DFT-r2SCAN run on SrNb6O16 (space group Amm2, orthorhombic), (010) slab finished: surface energy = 1.15 J/m²
DFT-r2SCAN run on MgZr3 (space group Pm-3m, cubic), (100) slab finished: surface energy = 1.55 J/m²
DFT-r2SCAN run on Heusler Pd2ZrAl (space group Fm-3m), (110) surface finished: surface energy = 1.50 J/m²
DFT-PBEsol run on LaNi3Cu2 (space group P6/mmm), (21-31) surface, no spin finished: surface energy = 1.84 J/m²
r²SCAN+rVV10 run on PdAu2Te6 (space group P-31m, trigonal), (11-20) slab finished: surface energy = 0.45 J/m²
DFT-r2SCAN run on Pd5Se8 (space group F-43m, cubic), (100) slab finished: surface energy = 0.43 J/m²
r²SCAN+rVV10 run on Cu2MgSiSe4 (space group I-4), (121) surface (remark: may be polar) finished: surface energy = 0.67 J/m²
DFT-r2SCAN run on cubic MgO2, (100) slab finished: surface energy = 1.04 J/m²
r²SCAN+U run on SrNi2(AsO4)2 (space group I41cd, tetragonal), (100) slab (remark: may be polar) finished: surface energy = 1.22 J/m²
DFT-r2SCAN run on Mg2Ge2As3P (space group C2, monoclinic), (31-1) slab (remark: may be polar) finished: surface energy = 0.79 J/m²
DFT-r2SCAN run on MgHf2Pt2 (space group P4/mbm, tetragonal), (210) slab finished: surface energy = 1.82 J/m²
DFT-r2SCAN run on LiNbO3-type MgTiO3 (space group R3c, rhombohedral), (11-26) slab (remark: may be polar) finished: surface energy = 1.71 J/m²
r²SCAN+rVV10 run on Hg2CdZnS4 (space group I-42m, tetragonal), (110) slab finished: surface energy = 0.50 J/m²
r²SCAN+rVV10 run on C2ONSF (space group Pca21), (001) surface finished: surface energy = 0.10 J/m²
DFT-r2SCAN run on Ta2PtBe2 (space group P4/mbm, tetragonal), (201) slab finished: surface energy = 3.03 J/m²
r²SCAN+rVV10 run on LaGaTe2 (space group Cmcm, orthorhombic), (010) slab finished: surface energy = 0.49 J/m²